DFT results

* aqueous-phase [Mn(C2H6O7P2)(H2O)4], octahedral, sextet, ligand bound by 2 phosphoryl O, protonated at alcohol O and phosphoryl O ×2; ligand, in any protonation state: 1-hydroxyethane-1,1-diphosphonate: ωB97M-V/SMD//B3LYP-D4 with 12 explicit outer waters total intrinsic atomic orbital charge on the outer waters 0.17 e
* aqueous [Al(C2H4NO2)(H2O)4]²⁺, octahedral, singlet, ligand bound by 1 O on N and 1 carbonyl O, protonated at amide N; ligand, in any protonation state: acetohydroxamate: ωB97M-V/SMD//B3LYP-D4 with 12 explicit outer waters total intrinsic atomic orbital charge on the outer waters 0.63 e
* [Ru(C6H5O3)(H2O)4]2+ cation in aqueous media, octahedral, doublet, ligand bound by 1 carbonyl O and 1 phenolic O; ligand, in any protonation state: maltolate: ωB97M-V/SMD//B3LYP-D4 with 12 explicit outer waters total intrinsic atomic orbital charge on the outer waters 0.55 e
* [In(C5H7O2)(H2O)4]2+ cation in aqueous media, octahedral, singlet, ligand bound by 2 carbonyl O; ligand, in any protonation state: acetylacetonate: ωB97M-V/SMD//B3LYP-D4 with 12 explicit outer waters total intrinsic atomic orbital charge on the outer waters 0.59 e
* [Y(C2H5O7P2)(OH)(H2O)6]⁻ in aqueous solution, dodecahedral, singlet, ligand bound by 1 phosphoryl O, protonated at alcohol O and phosphoryl O; ligand, in any protonation state: 1-hydroxyethane-1,1-diphosphonate: ωB97M-V/SMD//B3LYP-D4 with 12 explicit outer waters total intrinsic atomic orbital charge on the outer waters -0.45 e
* monocation [PdCl(H2O)3]⁺ in water solution, singlet with a square-planar ligand arrangement: ωB97M-V/SMD//B3LYP-D4 with 12 explicit outer waters total intrinsic atomic orbital charge on the outer waters 0.44 e
* aqueous-phase [BaF(OH)(H2O)6], square-antiprismatic geometry, singlet state: ωB97M-V/SMD//B3LYP-D4 with 12 explicit outer waters total intrinsic atomic orbital charge on the outer waters -0.11 e
* [Si(C3H2O4)(OH)3]⁻ in aqueous solution, trigonal bipyramidal, singlet, ligand bound by 2 carboxyl O; ligand, in any protonation state: malonate: ωB97M-V/SMD//B3LYP-D4 with 12 explicit outer waters total intrinsic atomic orbital charge on the outer waters -0.21 e
* [SnF4(OH)2]2- (solvent: water), S = 0 state in an octahedral environment: ωB97M-V/SMD//B3LYP-D4 with 12 explicit outer waters total intrinsic atomic orbital charge on the outer waters -0.45 e
* aqueous-phase [Ta(H2P2O7)(OH)3(H2O)], octahedral, singlet, ligand bound by 2 phosphoryl O, protonated at phosphoryl O ×2; ligand, in any protonation state: pyrophosphate: ωB97M-V/SMD//B3LYP-D4 with 12 explicit outer waters total intrinsic atomic orbital charge on the outer waters 0.41 e
* aqueous [CuF2(OH)(H2O)2]⁻, square pyramidal, doublet: ωB97M-V/SMD//B3LYP-D4 with 12 explicit outer waters total intrinsic atomic orbital charge on the outer waters -0.27 e
* aqueous-phase [WO(C6H6O7)(OH)2], octahedral, singlet, ligand bound by 1 alcohol O and 2 carboxyl O, protonated at carboxyl O ×2; ligand, in any protonation state: citrate: ωB97M-V/SMD//B3LYP-D4 with 12 explicit outer waters total intrinsic atomic orbital charge on the outer waters 0.26 e